crystal  space group  system  functional  theoretical minimum direct band gap [eV]
NaLi5Bi2  P3m1  on the lattice of NaLi5Sb2  GW (G₀W₀@PBE)  1.323